Computed values

Within PBEsol+DMFT, ScNb2O6 [P21/c] is found to have a long-time d-shell moment in the paramagnet (maximum over sites) of 0.204 μB, an instantaneous d-shell moment (maximum over sites) of 1.408 μB and an effective mass enhancement of 1.230.
UAu2Sn [R-3m] (+0.75% uniaxial strain along [1-100]) was studied in DFT-r2SCAN, where its magnetic moment per atom equals 0.00 Bohr magnetons per atom.
ZrSnPtS6 [P3m1] (-0.5% biaxial strain in the (0001) plane) was studied in MVS, where its conduction-band effective mass equals 0.66 m0.
GaB4AsSb4 [R3m] was studied in PET-OMAD-S (machine-learned potential), where its Voigt–Reuss–Hill shear modulus equals 59.89 GPa, its Hill Young's modulus E_H equals 147.8 GPa, its second-order elastic constant C11 equals 178.8 GPa, its second-order elastic constant C12 equals 54.83 GPa, its second-order elastic constant C13 equals 40.56 GPa and its second-order elastic constant C33 equals 204.2 GPa.